Computed values

Task: estimate the vdW-DF-cx result for Hg3SeS2 (space group C2).
Answer: formation enthalpy -0.16 eV/atom

Q: What does r²SCAN give for the (001) surface of Zr2Ti2C3 (space group C2/m)?
A: The electron work function is 3.37 eV.

Q: What does r2SCAN with the gap of HSE06, with independent particles give for ZnAlSbTe (space group R3m, rhombohedral)?
A: The Im(ñ) of the film at 193 nm is 2.57 and the film n at 193 nm is 1.36.

Task: estimate the BSE on r2SCAN result for W(N3)6 (space group P-3).
Answer: N K-edge XLD 4.27 Mb and BSE depth of the lowest-energy N K-edge XAS peak below the CBM 2.6 eV

Q: What does spin-polarised G₀W₀@r2SCAN give for Rb2NaMnF6 (space group I4/mmm) (start: r²SCAN)?
A: The G0W0 quasiparticle energy of the lowest unoccupied d level measured from EC (r2SCAN start) is 0.00 eV.

Q: What does HSE give for Zn5In2Te8 (space group I-4m2, tetragonal)?
A: The calculated E_gap is 1.49 eV.

Task: estimate the Boltzmann equation in r2SCAN+D4 result for MoTeS (space group P-3m1, trigonal).
Answer: proportion of κL due to wave-like phonon tunnelling at 300 K (Boltzmann equation, r2SCAN) 0.00 %, average lattice thermal conductivity at 300 K from the Boltzmann transport equation with r2SCAN 29.22 W/mK, mean phonon Γ/ω (r2SCAN+vdW, 300 K) 0.3 %, lattice thermal conductivity along the least conductive direction at 300 K (dispersion-corrected r2SCAN) 1.47 W/mK and κL,max/κL,min at 300 K (r2SCAN, BTE) 29.35

Task: estimate the r2SCAN+U result for Cu3Nb2O8 (space group P-1).
Answer: formation enthalpy -1.98 eV/atom